According to r2SCAN+rVV10, the etch step (*O)3Si(SH) + HCl(g) → (*O)2SiCl(SH) + *OH (HCl breaking the Si-O back bond) on SiO₂(101) surface in the α-cristobalite phase with a silanol number of 4.9 OH/nm² (single silanols) (supercell cross-section 1.63 nm²) (remark: charges from the smooth valence density) has a Bader charge Q_B (reacting O, TS) of -1.52 e, a Bader charge Q_B (reacting Si, TS) of 3.00 e, a Bader charge Q_B (reacting Cl, TS) of -0.72 e and a Bader charge Q_B (reacting H, TS) of 0.68 e.